Simulation summary

The Ga_{Sn}–Ta_{Sn} center in rutile tin dioxide (charge +1, spin 1/2, about Cs symmetry, nucleus: Sn with 6 O at 2.06 to 2.07 Å, 4.66 Å from the atom with the most spin) was studied in r2SCAN on HSE06 geometries (remark: the isotropic part lacks core polarization), where its isotropic ¹¹⁹Sn hyperfine coupling a equals 22.1 MHz and its axial ¹¹⁹Sn hyperfine coupling b (A∥ = a + 2b) equals 0.49 MHz.